Ag<sub>10</sub>LaNa (space group P6/mmm) was studied in optB88-vdW (remark: doubtful: it includes the strain energy of another functional's geometry), where its ΔH<sub>f</sub> equals -0.1 eV per atom.
Within SevenNet-0 (machine-learned potential), TiCu<sub>2</sub>Au (space group F-43m) is found to have a ΔH<sub>f</sub> of -0.2 eV per atom.
Pt<sub>2</sub>Co<sub>3</sub>Mn<sub>5</sub> (space group P4/mmm) was studied in rev-vdW-DF2 (remark: doubtful: it includes the strain energy of another functional's geometry), where its ΔH<sub>f</sub> equals -0.1 eV per atom.
Within PBE+U, Gd<sub>5</sub>B<sub>8</sub>Si<sub>2</sub> (space group P4/mbm) is found to have a ΔH<sub>f</sub> of -0.6 eV per atom.
Within PBE, Co<sub>3</sub>Cu (space group R-3m) is found to have a ΔH<sub>f</sub> of 0.1 eV per atom.
InHgB2C2 (space group P-3m1) was studied in LDA (remark: doubtful: it includes the strain energy of another functional's geometry), where its ΔH<sub>f</sub> equals 0.5 eV per atom.
Within PBE+D3, Sn6GeSi3 (space group Cm) (remark: doubtful: it includes the strain energy of another functional's geometry) is found to have a ΔH<sub>f</sub> of 0.1 eV per atom.
Within SevenNet-l3i5 (machine-learned potential), ordered EuS<sub>0.5</sub>Te<sub>0.5</sub> (space group P4/mmm) is found to have a ΔH<sub>f</sub> of -1.8 eV per atom.
In<sub>2</sub>ScYN<sub>4</sub> (space group P2/m) was studied in MACE-MPA-0 (machine-learned potential), where its ΔH<sub>f</sub> equals -0.8 eV per atom.
Within r²SCAN, WNb (space group Cmmm) is found to have a ΔH<sub>f</sub> of 0.0 eV per atom.
Within SCAN, ZrAl<sub>2</sub>CaO<sub>6</sub> (space group P4/mmm) is found to have a ΔH<sub>f</sub> of -3.3 eV per atom.
Within PET-OMat-S (machine-learned potential), Al<sub>2</sub>W<sub>3</sub>Zr<sub>3</sub>C<sub>4</sub> (space group P3m1) is found to have a ΔH<sub>f</sub> of -0.5 eV per atom.